Y substituting for Mo in amorphous Mo₂C, mean over sites by r2SCAN (remark: a learned potential made the glass) => Bader charge of Y 1.41 e, Bader atomic volume of Y 12.7 Å^3, atomic magnetic moment of Y 0 μB, nearest-neighbour distance from Y 2.38 Å
V₂N (No. 162), Y diffusion by exchange with a vacancy, on V's site, paired with a vacancy of V by r2SCAN => Bader atomic charge of yttrium in the transition-state configuration 1.43 e, local magnetic moment on Y in the transition state 0.01 μB, transition-state relaxation volume 10.6 Å^3, shortest Y-N interatomic distance at the saddle point 2.15 Å, shortest Y-V interatomic distance at the saddle point 2.78 Å
2H-AlN, Hf–Y complex (Hf_Al–Y_Al), charge +1, atom: Y with 5 N at 2.15 to 3.03 Å, part of the defect by r2SCAN => ground-state partial charge on yttrium from Bader analysis 1.95 e
RuTi (No. 221), Y diffusion by exchange with a vacancy, on Ti's site, paired with a vacancy of Ti by r2SCAN => Bader atomic charge of yttrium in the transition-state configuration 1.46 e, local magnetic moment on Y in the transition state 0 μB, transition-state relaxation volume 8.7 Å^3, shortest Y-Ru interatomic distance at the saddle point 2.72 Å, shortest Y-Ti interatomic distance at the saddle point 3.11 Å
zircon-type ZrSiO₄, Y–vacancy complex (Y_Zr–Va_O), charge +1, atom: Y with 7 O at 2.15 to 2.38 Å, part of the defect by r2SCAN => ground-state partial charge on yttrium from Bader analysis 2.28 e